Computed values

| Formula | Space group | System | experimental value | Functional | Remark | Result |
|---|---|---|---|---|---|---|
| ScTiRe4 | F-43m | - | - | DFT (PBEsol) | - | lowest optical phonon at the zone centre (negative if imaginary) 118.8 cm⁻¹ |
| Sr$_{2}$PdH$_{4}$ | I4/mmm | - | - | MACE-MPA-0 (machine-learned potential) | - | lowest optical phonon at the zone centre (negative if imaginary) 90.33 cm⁻¹ |
| BeCu$_{2}$Cl$_{4}$ | I$\bar{4}$2m | - | - | r2SCAN meta-GGA | - | lowest optical phonon at the zone centre (negative if imaginary) 59.35 cm⁻¹ |
| ScAgAu | I4mm | - | - | DFT (PBEsol) | - | lowest optical phonon at the zone centre (negative if imaginary) 114.8 cm⁻¹ |
| ScZrRuFe | F$\bar{4}$3m | ε$_{biax}$ = -2.25% in the (001) plane, all other strains zero | - | DFT (PBEsol) | - | lowest optical phonon at the zone centre (negative if imaginary) 190.9 cm⁻¹ |
| LiHfIrSn | F$\bar{4}$3m | - | - | DFT (PBEsol) | - | lowest optical phonon at the zone centre (negative if imaginary) 150.6 cm⁻¹; mean electronic relative permittivity 16.11; long-wavelength refractive index (mean over directions) 4.013; birefringence (extraordinary less ordinary index) 0.000 |
| monocalcium aluminate (CaAl$_{2}$O$_{4}$) | P2$_{1}$/m | -1.2% strain applied along the [100] axis | unstrained CaAl2O4 (P21/c): refractive index = 1.643 (at 589 nm, single value) | r2SCAN meta-GGA | - | lowest optical phonon at the zone centre (negative if imaginary) 161.4 cm⁻¹; mean electronic relative permittivity 3.078; long-wavelength refractive index (mean over directions) 1.754 |
| W$_{4}$S$_{5}$Se$_{3}$ | P3m1 | - | - | r²SCAN+D3(BJ) | - | lowest optical phonon at the zone centre (negative if imaginary) 16.79 cm⁻¹ |
| Lu$_{2}$Al$_{2}$GaN$_{5}$ | R$\bar{3}$m | -3.6% strain applied along the [1$\bar{1}$00] axis | - | DFT (PBEsol) | - | lowest optical phonon at the zone centre (negative if imaginary) 58.53 cm⁻¹; mean electronic relative permittivity 8.080; long-wavelength refractive index (mean over directions) 2.843 |
| SrEuPt$_{2}$Ge$_{6}$ | Amm2 | - | - | r2SCAN meta-GGA | - | lowest optical phonon at the zone centre (negative if imaginary) 69.75 cm⁻¹ |
| Ti$_{6}$CN$_{5}$ | P$\bar{3}$1m | - | - | DFT (PBEsol) | - | lowest optical phonon at the zone centre (negative if imaginary) 244.2 cm⁻¹; resistivity from phonons at 300 K (in the basal plane) 28.99 μΩ cm; resistivity from phonons at 300 K (along c) 16.15 μΩ cm; electron-phonon coupling constant λ 0.432; electrons' mean free path at 300 K 7.074 nm |
| lithium peroxide (LiO) | P$\bar{6}$2m | - | - | DFT (PBEsol) | - | lowest optical phonon at the zone centre (negative if imaginary) 110.1 cm⁻¹; mean lattice thermal conductivity at 300 K 6.919 W/(m K); lattice thermal conductivity across the c axis at 300 K 6.053 W/(m K); lattice thermal conductivity along the c axis at 300 K 8.651 W/(m K); mean lattice thermal conductivity at 300 K with a single isotope of each element 6.947 W/(m K) |
| Mg$_{2}$CdI$_{6}$ | C2/m | - | - | rVV10 | - | lowest optical phonon at the zone centre (negative if imaginary) 34.96 cm⁻¹ |
| NiWO4 | P2/c | +0.75% biaxial strain in the (010) plane | - | HSE06 hybrid DFT | not the ground state | lowest optical phonon at the zone centre (negative if imaginary) 93.52 cm⁻¹ |
| In$_{3}$Al$_{3}$NP$_{5}$ | P3m1 | at 3 GPa | - | N12 | - | lowest optical phonon at the zone centre (negative if imaginary) 37.23 cm⁻¹ |
| Sn2Pb3Se6 | C2 | - | - | PET-MAD-S 1.6 (machine-learned potential) | - | lowest optical phonon at the zone centre (negative if imaginary) 21.31 cm⁻¹ |
| SnGeCO$_{6}$ | P312 | - | - | MACE-MPA-0+D3(BJ) (machine-learned potential) | - | lowest optical phonon at the zone centre (negative if imaginary) -625.1 cm⁻¹ |
| VRh | Cmmm | biaxially strained by +4.5% in the (100) plane | - | r2SCAN meta-GGA | - | lowest optical phonon at the zone centre (negative if imaginary) 118.6 cm⁻¹ |
| CaCo$_{2}$O$_{6}$ | P$\bar{3}$1m | +2.25% [11$\bar{2}$0] uniaxial strain, lateral dimensions fixed | - | DFT (PBEsol) | - | lowest optical phonon at the zone centre (negative if imaginary) 170.5 cm⁻¹ |
| CrIr$_{3}$ | Pm$\bar{3}$m | - | - | DFT (PBEsol) | - | lowest optical phonon at the zone centre (negative if imaginary) 125.9 cm⁻¹ |
| CaAg$_{2}$GaGe | I4mm | in the unit cell of SrAg$_{2}$GaGe | - | r2SCAN meta-GGA | - | lowest optical phonon at the zone centre (negative if imaginary) 43.24 cm⁻¹ |
| MgGeSb2O8 | C2/m | - | - | r²SCAN+D3(BJ)-ATM | - | lowest optical phonon at the zone centre (negative if imaginary) 107.0 cm⁻¹; mean electronic relative permittivity 3.812; long-wavelength refractive index (mean over directions) 1.952 |
| rutile SnO2 | P42/mnm | -3.6% biaxial strain in the (100) plane | - | PET-OMat-S+D3(BJ) (machine-learned potential) | - | lowest optical phonon at the zone centre (negative if imaginary) 140.9 cm⁻¹ |
| Hf$_{3}$Sn | Pm$\bar{3}$m | in the unit cell of Ti$_{3}$Sn | - | SevenNet-l3i5 (machine-learned potential) | - | lowest optical phonon at the zone centre (negative if imaginary) 114.6 cm⁻¹ |
| SrPbCu$_{2}$P$_{2}$ | P$\bar{3}$m1 | - | - | PET-OMat-S (machine-learned potential) | - | lowest optical phonon at the zone centre (negative if imaginary) 54.48 cm⁻¹ |
| MgTi$_{2}$Ir$_{3}$ | P4/mmm | - | - | r2SCAN meta-GGA | - | lowest optical phonon at the zone centre (negative if imaginary) 72.81 cm⁻¹ |
| InAsO$_{3}$ | R3m | - | - | DFT (PBEsol) | - | lowest optical phonon at the zone centre (negative if imaginary) 117.8 cm⁻¹; mean electronic relative permittivity 3.859; long-wavelength refractive index (mean over directions) 1.964; birefringence (extraordinary less ordinary index) -0.057 |
| GeSi3 | I-42d | - | - | DFT (PBEsol) | - | lowest optical phonon at the zone centre (negative if imaginary) 107.3 cm⁻¹ |
| cesium platinide (Cs$_{2}$Pt) | Fm$\bar{3}$m | - | - | r2SCAN meta-GGA | - | lowest optical phonon at the zone centre (negative if imaginary) 54.48 cm⁻¹; mean lattice thermal conductivity at 300 K 0.879 W/(m K); mean lattice thermal conductivity at 300 K with a single isotope of each element 0.879 W/(m K) |
| Ni$_{3}$Sn$_{4}$ | C2/m | strained +1.2% in shear between [010] and [100] | - | PET-OMat-S (machine-learned potential) | - | lowest optical phonon at the zone centre (negative if imaginary) 93.85 cm⁻¹ |
| CdAt$_{2}$ | R$\bar{3}$m | at 1 GPa | - | PET-MAD-S 1.6+D3(BJ) (machine-learned potential) | - | lowest optical phonon at the zone centre (negative if imaginary) 43.51 cm⁻¹ |
| W$_{3}$Ge | Pm$\bar{3}$n | in the unit cell of Cr$_{3}$Ge | - | DFT (PBEsol) | - | lowest optical phonon at the zone centre (negative if imaginary) 157.0 cm⁻¹ |